First-principles data

Within r²SCAN+rVV10, the antipolar Pbca phase of HfO2 with 6.25% Ti substitution on the cation sublattice (on a (001) polar-phase template at +3% epitaxial strain, in its own energetically favored orientation, one Hf30Ti2O64 quasirandom configuration) is found to have a volume/cation of 33.63 Å3 and a σin-plane, mean (+ tensile, − compressive) of 11.9 GPa. tetragonal (P42/nmc) HfO2 with Si on 12.5% of the cation sites, with the dopants filling adjacent cation planes in turn, normal to the polar phase's a axis (stress-free, Hf28Si4O64 cell) was studied in r²SCAN+rVV10 (remark: the tetragonal cell is distorted, and is tetragonal only on average), where its volume/cation equals 32.73 Å3. Within r²SCAN+rVV10, wurtzite AlN:Y with 25% cation substitution and Y columns running along the c axis (Al36Y12N48 periodic cell, no epitaxial constraint, relaxed lattice) is found to have a volume/cation of 23.84 Å3, an axial ratio of 1.556 and a u_avg (wurtzite internal parameter) of 0.3903. HfO2 in the polar orthorhombic Pca2_1 structure with Gd replacing 3.12% and Sc replacing 3.12% of the cations, charge-balanced by vacancies on 1.56% of the O sites (fully relaxed Hf30GdScO63 supercell, one special quasi-random structure) was studied in r²SCAN+rVV10, where its volume/cation equals 33.38 Å3 and its mean anion polar displacement (fluorite reference) equals 0.273 Å. Within r²SCAN+rVV10, Pca2₁ ZrO2 with 3.12% Ca on cation sites, compensated by vacancies on 1.56% of O sites (on a (001) polar-phase template at +3% epitaxial strain, in its own energetically favored orientation, one Zr31CaO63 quasirandom configuration) is found to have a volume/cation of 35.25 Å3 and a σin-plane, mean (+ tensile, − compressive) of 8.2 GPa. wurtzite GaN with 4.17% Li and 4.17% Nb on the cation sublattice (fully relaxed Ga44Li2Nb2N48 supercell, one special quasi-random structure) was studied in r²SCAN+rVV10, where its volume/cation equals 22.86 Å3, its axial ratio equals 1.622 and its u_avg (wurtzite internal parameter) equals 0.3777. Within r²SCAN+rVV10, wz-Al0.75Sc0.25N with a cation-site In concentration of 2.08% (zero external stress, single Al35Sc12InN48 SQS cell, concerted ferroelectric switching via layered hexagonal geometry) is found to have a volume per cation site at the transition state of 21.55 Å3, a c/a (TS) of 1.289 and a computed band gap Eg (at the transition state) of 2.3 eV. Within r²SCAN+rVV10, zinc-blende-type GaN alloyed with Zn and Si at cation fractions of 4.17% and 4.17%, respectively (fully relaxed Ga44Zn2Si2N48 supercell, one special quasi-random structure) is found to have a volume/cation of 22.46 Å3.